DFT results

## amorphous In-Ga-Zn-O (In:Ga:Zn = 1:4:1), O atom (bonded to 1 In and 2 Ga at 1.81 to 2.08 Å), quenched structure 6, no defects
r²SCAN with semicore states results
remark: such values missed their lab check; a learned potential made the glass
quadrupole coupling C_Q of ¹⁷O: 4.47 MHz

## Sb diffusion in bulk fcc Ir
RPBE results
remark: the same calculation in r2SCAN missed its lab check
energy of the substitutional Sb above the most stable state of Sb there: 0.00 eV
energy of the pair of substitutional Sb and a vacancy on Ir sites above the most stable state of Sb there: 0.98 eV

## amorphous In-Ga-Zn-O (In:Ga:Zn = 1:3:2), Ga atom (bonded to 5 O; 3.22 Å from the defect) at an O vacancy (charge 0; the missing O was bonded to 1 Ga and 3 Zn; nearest metals Zn at 1.2 Å, Ga at 1.4 Å, Zn at 3.0 Å, Zn at 3.2 Å and Ga at 3.2 Å)
LAK on r²SCAN geometries results
remark: such values missed their lab check; a learned potential made the glass; includes a lasting rearrangement of the glass
quadrupole coupling C_Q of ⁷¹Ga: -16.1 MHz

## amorphous In-Ga-Zn oxide (In:Ga:Zn = 2:1:1), In atom (neighbours O at 2.09, 2.10, 2.10, 2.14 and 2.17 Å; nearest metal Zn at 3.02 Å; 4.47 Å from the defect) at an O vacancy holding one H (charge 0; as H on metal; the missing O was bonded to 1 In, 1 Ga and 1 Zn; nearest metals Ga at 1.7 Å, Zn at 1.9 Å, In at 2.5 Å, In at 3.7 Å and In at 3.9 Å)
HSE06 on r²SCAN geometries results
remark: not checked against measurements; a learned potential made the glass; it may ionize in a larger cell; this method's Ga and In couplings were 30 to 70% too small in two measured radicals; the isotropic part lacks core polarization; this form is never the stable one in HSE06
isotropic ¹¹⁵In hyperfine coupling: 42.7 MHz
principal ¹¹⁵In hyperfine value (smallest in size): 40.8 MHz
principal ¹¹⁵In hyperfine value (middle in size): 41.0 MHz
principal ¹¹⁵In hyperfine value (largest in size): 46.5 MHz